SnGe2C [No. 160] by vdW-DF-cx → density of states within about 0.2 eV of the Fermi level 0.088 states/eV per atom
HfSnS2Te2 [No. 156] by SCAN → density of states within about 0.2 eV of the Fermi level 0.209 states/eV per atom
VTa2B2 [P4/mbm] by SCAN → density of states within about 0.2 eV of the Fermi level 0.296 states/eV per atom
Pd2AuCu3 [P4/mmm] by BEEF-vdW → density of states within about 0.2 eV of the Fermi level 0.277 states/eV per atom